Formula & Space group & Method & p-type doping limit above the VBM [eV] & Depth of the n-type pinning level below EC [eV] \\
\hline
HfS3 & P21/m & r²SCAN+rVV10 with HSE06 band edges & -0.38 & -0.57 \\